Computed values

crystal; symmetry; functional; result
Na4Li5(BO3)3; C2/c; r²SCAN; "bulk/shear modulus ratio 2.34; P-wave velocity V_P 6.74 km s⁻¹; shear-wave speed c_s 3.51 km s⁻¹; mean sound velocity v_m 3.93 km s⁻¹; characteristic Debye temperature Θ 544 K; theoretical minimum κ_L 1.7 W m⁻¹ K⁻¹"
Cu5Au5Al2; C2/m; r²SCAN; "optical dielectric constant (real part, 633 nm) -12; ε_2 at 633 nm 5.7"
Pd2CuAgAu4; P4/mmm; r²SCAN; ρλ product along the least favorable axis 11.6 ×10⁻¹⁶ Ω m²
CaRhF6; P312; r²SCAN; "electric field gradient V_zz at Ca -1.20 ×10²¹ V/m²; Ca quadrupolar asymmetry parameter η_Q 0.00; size of the Ca NMR quadrupolar coupling C_Q 1.19 MHz; highest nuclear quadrupole resonance frequency of calcium 0.255 MHz; electric field gradient V_zz at Rh 24.7 ×10²¹ V/m²; Rh quadrupolar asymmetry parameter η_Q 0.00"
BaGaB4O8(OH)·H2O; C2/c; r²SCAN; "number of 5p electrons per barium atom in filled states 5.9; centroid of the occupied Ba 5p PDOS (E_VBM = 0) -9.82 eV; number of 4s electrons per gallium atom in filled states 0.5; centroid of the occupied Ga 4s PDOS (E_VBM = 0) -5.85 eV; number of 4p electrons per gallium atom in filled states 0.8; centroid of the occupied Ga 4p PDOS (E_VBM = 0) -3.68 eV"
BaCoF5; P212121; r2SCAN+U; "electric field gradient V_zz at Ba -2.08 ×10²¹ V/m²; Ba quadrupolar asymmetry parameter η_Q 0.76; size of the Ba NMR quadrupolar coupling C_Q 11.9 MHz; highest nuclear quadrupole resonance frequency of barium 6.49 MHz; electric field gradient V_zz at Co 18.1 ×10²¹ V/m²; Co quadrupolar asymmetry parameter η_Q 0.02"
Hf2S3; C2/m; r²SCAN; "modulus of elasticity in shear 55.2 GPa; Young's modulus E 138 GPa; lateral contraction ratio ν 0.25; mass per unit volume 7.61 g cm⁻³; inverse volume compressibility 91.0 GPa; universal anisotropy factor A_U 0.68"
Ru2AuZn9; P4/mmm; r²SCAN; DOS at E_F 0.34 per eV per atom